Simulation summary

formula & space group & theory & optical transition energy (median) [eV] \\
\hline
Sn$_{4}$Se$_{3}$S & Cm & mBEEF & 2.392 \\
Ba$_{3}$SiS$_{4}$O & R3m & DD-r2SCANH & 8.524 \\